When Mn on B's site in BN (space group F-43m) (charge +1, spin 1/2, about D2d symmetry, nucleus: B with 4 N at 1.56 to 1.57 Å, 3.62 Å from the atom with the most spin, mean of 2 alike) is calculated with r²SCAN on HSE06 geometries (remark: in a test radical the isotropic part was over 25% off the all-electron value), the isotropic ¹¹B hyperfine coupling a is 0.39 MHz and the axial ¹¹B hyperfine coupling b (A∥ = a + 2b) is 0.62 MHz.